compound & symmetry & method & real dielectric function ε1(633 nm) & imaginary part of the dielectric function at 633 nm \\
\hline
ScMg2Au4Zn & R-3m & r2SCAN meta-GGA & -13 & 15 \\
Ag2Au2Ga & Cmcm & r2SCAN meta-GGA & -18 & 11 \\